DFT results

compound; symmetry; observed; functional; result
PS5Sc7; Cmcm, orthorhombic; -; DFT-LDA; V/N 17.0 Å3/atom
Cd3S4Zn; I-42m, tetragonal; -; r²SCAN; "D_calc 4.64 g/cm^3; energy relative to competing phases 8 meV/atom; cohesive energy 2.90 eV atom⁻¹"
BiIn2; P6_3/mmc, hexagonal; -; r2SCAN+rVV10; "hyperbolic bandwidth 0.00 eV; chroma C* 2; L* value 90; a* (CIE 1976 L*a*b*) 0.00; b* (yellowness/blueness) -2; minimum plasma energy over polarizations 6.36 eV"
N2Ti4Zn; Cmcm, orthorhombic; -; r2SCAN+DMFT at 600 K with no U on the anions; "DMFT optical conductivity integrated up to 0.5 eV, normalized to the band-structure value 96 %; DMFT luminous transmittance of a 10 nm thick metallic film 26 %; solar absorptance α_s of a planar surface (DMFT) 45.4 %; DMFT-calculated linear absorption coefficient for 5000 nm light 25.5 per μm; reflectivity at 5000 nm (DMFT) 83 %; E_g from paramagnetic DMFT optics 0.0 eV"
NSnZr3; Pm-3m, cubic; -; r²SCAN; heat of formation -0.94 eV atom⁻¹
Fe3Rh; P4/mmm, tetragonal; Fe0.75Rh0.25 (alloy): saturation moment per atom 2.39 μB (0 K); r²SCAN; "maximum on-site magnetic moment 3.15 μ_B; μ_0M 2.23 T; abs((N_↑ − N_↓)/(N_↑ + N_↓)) at E_F 39 %; energy gain of the FM state over the most stable alternative spin configuration 99 meV per magnetic atom"
AsGaSZn; R3m, rhombohedral; -; r2SCAN+rVV10; "phononic thermal conductivity κ_ph parallel to the crystallographic a axis at 300 K from the BTE at the r2SCAN level 22.80 W m-1 K-1; b-axis κ_l at T = 300 K obtained by solving the BTE with the r²SCAN functional 22.80 W m-1 K-1; κ_L,c(300 K) from DFT (r2SCAN) + phonon BTE 21.70 W m-1 K-1; phonon mean free path at 50% cumulative lattice thermal conductivity at 300 K (BTE, r2SCAN) 206.8 nm; Tr(κ_L)/3 of the isotopically pure material at 300 K (BTE, r2SCAN functional) 23.09 W m-1 K-1; 4-phonon to total scattering rate ratio for heat-carrying modes (phonon BTE, r2SCAN, 300 K) 10.4 %"
AlMoSi; P3_212, trigonal; -; r²SCAN; V/N 14.2 Å3/atom
Mg2O4Zr; P4_122, tetragonal; -; r2SCANh; "optical permittivity ε_opt 3.30; lowest optical phonon frequency ω_opt(Γ) 110 cm⁻¹; highest phonon frequency at Γ with the non-analytical term correction 747 cm⁻¹"
AuCa3; Pnma, orthorhombic; -; r2SCAN+rVV10; net spin moment 0.00 μ_B/atom
BeHgSe2; I-42d, tetragonal; -; r2SCANh; "computed min. direct gap 1.92 eV; computed band gap with SOC 1.83 eV; D_calc 6.86 g/cm^3; energy relative to competing phases 26 meV/atom"
Ag2BeS4Sn; I-42m, tetragonal; -; G0W0 from r2SCAN, with spin-orbit coupling where it matters, at 300 K; m*_DOS (holes, G0W0) 1.40 mₑ